First-principles data

1. SiH3N(CH3)2 on a tetragonal MoSi2(110) surface terminated by both Mo and Si atoms: optB88-vdW//rev-vdW-DF2 (remark: the same calculation in rev-vdW-DF2 missed its lab check on binding energies; some starts fell apart, so it may be short-lived) harmonic Gibbs free energy of adsorption at 10 Pa and 200 °C -0.34 eV, harmonic Gibbs free energy of adsorption at 10 Pa and 300 °C -0.05 eV, harmonic Gibbs free energy of adsorption at 10 Pa and 400 °C 0.23 eV
2. orthorhombic Pca2_1 Hf0.5Zr0.5O2 with Al and Ga on 3.12% and 3.12% of the cation sites and compensating V_O on 1.56% of the O sites, stress-free, one quasi-random Hf15Zr15AlGaO63 cell, lowest unconstrained path found for polarization reversal in 32 formula units: DFT-LDA (remark: not checked against measurements) ferroelectric switching energy barrier 32.1 meV per formula unit
3. Al(CH3)2F adsorbate on Mo(321): detailed balance with unit sticking on RPBE//rev-vdW-DF2 (remark: the same calculation in rev-vdW-DF2 missed its lab check on binding energies) log10 of the desorption rate constant in s⁻¹ at 200 °C 5.2, log10 of the desorption rate constant in s⁻¹ at 300 °C 7.5, log10 of the desorption rate constant in s⁻¹ at 400 °C 9.1
4. gaseous NHiPr⁺, rearranged, cation of: isopropylaminyl radical: ωB97M-V//ωB97X-D3(BJ) spin multiplicity of the ground state 1
5. regular-density glassy SiO2 (structure created by bond switching), one H2O molecule, at one cell's lowest site, centred 2.62 Å from the nearest atom of the undisturbed glass, closest contact H to O 2.00 Å: PBE0-D3(BJ) on r2SCAN+rVV10 geometries (remark: not checked against measurements; the glass is a bond-switching model) ΔE_sol (free gas → dissolved state, negative if exothermic) -0.44 eV
6. amorphous InGaZnO4 (cooled at 3 K/ps), In atom (bonded to 5 O; 3.74 Å from the defect) at an O vacancy holding one H (charge -1; as H on metal; the missing O was bonded to 2 In and 1 Zn; nearest metals In at 1.8 Å, In at 1.8 Å, Zn at 2.0 Å, Ga at 3.0 Å and Ga at 3.4 Å): HSE06 on r2SCAN geometries (remark: such values missed their lab check, which had only other elements; a learned potential made the glass; metals trap two of the electrons, and in HSE06 such forms are almost never as stable as charge +1) indium-115 quadrupolar coupling C_Q -80 MHz
7. amorphous HfO2 with 6.7 OH per nm², reaction O-H* + MoO2Cl2 → O-MoO2Cl* + HCl at a full inhibitor layer of butanethiol (bound by BuSH + OH* → C4H9S* + H2O; 3.3 per nm²), 1.19 nm² cell: optB88-vdW//r2SCAN+rVV10 (remark: not checked against measurements; one patch of a glass that a learned potential made) energy of the adsorbed products relative to the separated reactants -0.57 eV, net reaction energy with reactants and products at infinite separation -0.27 eV
8. LiPd (P-6m2): LAK (remark: not checked against measurements) AFS (sum of spin-up and spin-down) 25.0 Å⁻², mean Fermi velocity vF 9.90 ×10⁵ m/s, electronic density of states at the Fermi energy, N(EF) 0.222 states/(eV atom)